HSE06@PBE gives zinc-blende CdS (F-43m) a computed widest DOS gap near the Fermi level EF of 1.894 eV and a computed energy of the lowest unoccupied state relative to the highest occupied state of 1.894 eV. Experimentally, it has a band gap of 2.42 eV (sphalerite, 298 K).

PBE0@PBE predicts that a neutral As-on-In antisite (site 4 of 4) in In7P5As2 (Cm) (28-atom cell) has a computed widest DOS gap near the Fermi level EF of 0.970 eV and a computed energy of the lowest unoccupied state relative to the highest occupied state of 0.970 eV.

r2SCAN gives the neutral scandium vacancy (V(Sc)) (site 1 of 3) in Sc2AlN3 (P-3m1, trigonal) (48-site supercell) (remark: doubtful: the moment doesn't fit the electron count, so bands are partly filled on this k-mesh) a computed widest DOS gap near the Fermi level EF of 0.921 eV and a computed energy of the lowest unoccupied state relative to the highest occupied state of 0.000 eV.

HSE06 gives CdHgZnS3 (P3m1, trigonal) a computed widest DOS gap near the Fermi level EF of 1.470 eV and a computed energy of the lowest unoccupied state relative to the highest occupied state of 1.470 eV.